Compound  Symmetry  System  Theory  Remark  Result  measured
GdAg2In  No. 221  -  DFT-PBEsol  -  DOS near EF (about ±0.4 eV) 1.079 states/eV per atom; spin polarisation of the electronic states near the Fermi level -34.77 %; arithmetic mean of the Voigt and Reuss shear moduli 16.25 GPa; aggregate Young's modulus Y (VRH) 45.51 GPa; highest zone-center phonon frequency of the computed cell 138.2 cm^-1; maximum atom-resolved spin moment 7.244 μB  -
CoMn  No. 123  fixed IrMn cell  hybrid DFT (HSE06)  -  DOS near EF (about ±0.4 eV) 0.357 states/eV per atom; spin polarisation of the electronic states near the Fermi level 3.52 %; maximum atom-resolved spin moment 4.480 μB  -
HfTa2W8  C2/m  -  DFT-PBEsol  -  DOS near EF (about ±0.4 eV) 0.511 states/eV per atom  -
NbW3S4Se4  No. 187  -  rev-vdW-DF2  -  DOS near EF (about ±0.4 eV) 0.243 states/eV per atom  -
Pd10InHgSe2  No. 139  under biaxial strain of -1% in the (001) plane  OFR2  -  DOS near EF (about ±0.4 eV) 0.367 states/eV per atom  -
HfMn2Ga5  No. 139  spin-restricted  DFT-PBEsol  -  DOS near EF (about ±0.4 eV) 1.092 states/eV per atom; energy relative to the FM-initialized state 457.0 meV per Mn atom  -
Ta4CrFe3  No. 139  I4/mmm atomic arrangement with 42% mixed pairs  DFT-PBEsol  -  DOS near EF (about ±0.4 eV) 0.798 states/eV per atom; spin polarisation of the electronic states near the Fermi level 39.19 %; maximum atom-resolved spin moment 1.003 μB; E − E(P4/mmm ordering) -4.386 meV per atom  -
Ti2NbWCo4Al4  No. 8  -  vdW-DF2  -  DOS near EF (about ±0.4 eV) 0.785 states/eV per atom  -
AgAlTe2  No. 38  -  r2SCAN-L  -  DOS near EF (about ±0.4 eV) 0.179 states/eV per atom  -
Sr4Co5Pd3Sn2Ge6  Fmm2  -  DFT (r2SCAN)  -  DOS near EF (about ±0.4 eV) 0.536 states/eV per atom; spin polarisation of the electronic states near the Fermi level -18.65 %; maximum atom-resolved spin moment 1.708 μB  -
HfPdAgAl  No. 215  -  DFT (LDA)  -  DOS near EF (about ±0.4 eV) 0.423 states/eV per atom  -
V3Se4Te2  No. 156  antiferromagnetic order between adjacent (11-20) planes  r2SCAN+D3(BJ)  -  DOS near EF (about ±0.4 eV) 0.584 states/eV per atom; maximum atom-resolved spin moment 1.135 μB  -
Fe7Pt9  No. 139  -  DFT-PBEsol  not the ground state  DOS near EF (about ±0.4 eV) 1.429 states/eV per atom; spin polarisation of the electronic states near the Fermi level -13.77 %; maximum atom-resolved spin moment 2.863 μB  -
CrPt5  No. 6  under uniaxial strain of +2.4% in the [010] direction  DFT-PBEsol  -  DOS near EF (about ±0.4 eV) 1.236 states/eV per atom; maximum atom-resolved spin moment 2.529 μB; elastic strain energy 7.152 meV per atom; longitudinal stress in uniaxial tension (+) or compression (−) 6.400 GPa  -
MnRu4Si3  No. 139  fixed MnRu4Ge3 cell  hybrid DFT (HSE06)  -  DOS near EF (about ±0.4 eV) 0.286 states/eV per atom; maximum atom-resolved spin moment 4.128 μB  -
Mn7Pd9  No. 139  -  DFT (r2SCAN)  not the ground state  DOS near EF (about ±0.4 eV) 0.311 states/eV per atom; spin polarisation of the electronic states near the Fermi level -18.56 %; maximum atom-resolved spin moment 4.138 μB  -
Ti4CdC3  No. 194  -  BEEF-vdW  -  DOS near EF (about ±0.4 eV) 0.418 states/eV per atom  -
Fe3Se4  No. 176  -  DFT-PBEsol  -  DOS near EF (about ±0.4 eV) 0.947 states/eV per atom; spin polarisation of the electronic states near the Fermi level -34.57 %; maximum atom-resolved spin moment 1.623 μB  Fe3Se4 (monoclinic, pseudo NiAs type, C2/m): ordered moment = 2.27 μB (powder, for Fe, 4.2 K, Fe(2) site, 4(i), neutron diffraction)
CrAl12  No. 204  -  DFT (r2SCAN)  -  DOS near EF (about ±0.4 eV) 0.370 states/eV per atom  -
FeIr2  Fmmm  -  DFT-PBEsol  -  DOS near EF (about ±0.4 eV) 1.145 states/eV per atom; maximum atom-resolved spin moment 2.026 μB; local orbital moment on the most magnetic species 0.070 μB  -
Sc4ZrS  C2/c  -  SCAN  -  DOS near EF (about ±0.4 eV) 0.967 states/eV per atom  -
Sc6TeSe4  No. 12  -  BEEF-vdW  -  DOS near EF (about ±0.4 eV) 0.702 states/eV per atom  -
Ta11Cr  No. 65  external pressure of 12 GPa  mBEEF  -  DOS near EF (about ±0.4 eV) 1.192 states/eV per atom  -
C8H8O2Te2  No. 2  external pressure of 1.5 GPa  optB88-vdW  -  DOS near EF (about ±0.4 eV) 0.094 states/eV per atom  -